First-principles data

## Ca2SnSb (space group Amm2), +2.4% biaxial strain in the (010) plane
PBEsol results
distance from Ca to its farthest first-shell neighbor: 3.291 angstrom
out-of-plane strain normal to (010): -1.507 %

## Ca₂In (space group Pnma)
PBEsol results
distance from Ca to its farthest first-shell neighbor: 3.891 angstrom

## orthorhombic dicalcium silicide (space group Pnma), -3% [010] uniaxial strain
PBEsol results
distance from Ca to its farthest first-shell neighbor: 3.173 angstrom
mean transverse normal strain: 1.115 %

## CaV2O6 (space group C2/m), at 1.5 GPa
PBE results
distance from Ca to its farthest first-shell neighbor: 2.360 angstrom
relative volume variation: -8.603 %

## CaGa₄O₇ (space group C2/c), (001)-plane biaxial strain: +2%
PBE results
distance from Ca to its farthest first-shell neighbor: 2.474 angstrom
out-of-plane strain normal to (001): -1.626 %

## CaMoO₃ (space group Cmcm), (001)-plane biaxial strain: -1.5%
PBEsol results
distance from Ca to its farthest first-shell neighbor: 2.517 angstrom
out-of-plane strain normal to (001): 0.645 %

## Ca₂OF₂ (space group Cmmm), at a pressure of 1.5 GPa
r²SCAN results
distance from Ca to its farthest first-shell neighbor: 2.437 angstrom
relative volume variation: -2.573 %

## CaMgAsBr (space group Pmm2)
PBE results
distance from Ca to its farthest first-shell neighbor: 2.933 angstrom